First-principles data

Formula	Space group	Method	Remark	Result
Sc₂MgHfAs₄	P2/m, #10	r2SCAN	metallic, and in good metals electrons carry most of the heat	ratio of bulk modulus to shear modulus 1.57; longitudinal sound velocity 5.31 km s⁻¹; S-wave velocity V_S 3.12 km s⁻¹; average sound velocity 3.46 km s⁻¹; T_D 376 K; minimum phonon thermal conductivity 0.86 W/m·K
CuMn₃O₈	R3̄m, #166	r2SCAN+U	-	heat of formation -1.38 eV/atom
K₂ZnMnCl₆	R3̄, #148	r2SCAN+U	-	ab-plane hole mass 0.89 m0; effective mass of holes in the c direction 0.81 m0
ScIr2Ga4	R-3m	r2SCAN	-	mean atomic volume 16.0 A^3/atom
TiNb₃Fe₈	R3m, #160	r2SCAN	-	average Bader charge of Ti 1.32 e; average Bader charge of Nb 0.81 e; average Bader charge of Fe -0.47 e
CrSiPO	P4/nmm, #129	r2SCAN	-	density of states at the Fermi level 0.17 per eV per atom
LuAu₃	Pmmn, #59	r2SCAN	-	density of states at the Fermi level 0.33 per eV per atom
Ba₄InIrO₈	Cmmm, #65	HSE06	-	maximum absolute site-projected moment within Ir spheres 0.90 μ_B; maximum absolute site-projected moment within O spheres 0.18 μ_B
chromium germanium carbide MAX phase	P6₃/mmc, #194	r2SCAN	-	maximum spin moment within an atomic sphere 1.94 μ_B; energy change from the most favourable altermagnetic order to the most favourable competing order -124 meV per magnetic atom
Ca₂MgWN₄	Pmn2₁, #31	HSE06	-	computed direct band gap 3.83 eV; computed E_g^SOC 3.68 eV; computed smallest direct gap including spin–orbit coupling (SOC) 3.82 eV
NiMn2O6	P-31m	r2SCAN+U+rVV10	-	valence band effective density of states N_v at 300 K 6.7e+20 cm^-3; spacing between the uppermost valence band and the next one of like spin 0.01 eV; splitting between the highest spin-up and highest spin-down valence states 0.20 eV
AgPtO₂	C2/m, #12	r2SCAN shifted to the HSE06 gap	-	computed excess of the optical onset over the energy gap 0.70 eV; photon energy at which the direct absorption coefficient reaches 10 μm⁻¹ 2.01 eV; coefficient of direct absorption for 589 nm light 17 per μm; ideal PCE at 0.5 μm absorber thickness (direct transitions only) 13.9 %